{"compound": "wurtzite-phase ZnO(0001) ALD starting surface with 5.6 bridging hydroxyls (OH) per nm²", "system": "reaction OH* + MeOH → OMe* + H2O (surface group's replacement), 1.08 nm² supercell", "method": "r2SCAN+rVV10", "remark": "the polar slab has an unscreened field; the product isn't quite the equation's", "length of the new Zn-O bond in the product [Å]": 1.91}